Crystal  Method  Remark  0 K thermochemical limit for the reaction [eV]
the gas-phase dissociative electron attachment e⁻ + FeCl(CO)2 → FeCl(CO)⁻ + CO  r²SCAN-D4//ωB97X-D3(BJ)  not checked against measurements; a ground state's spin is unsure  -0.41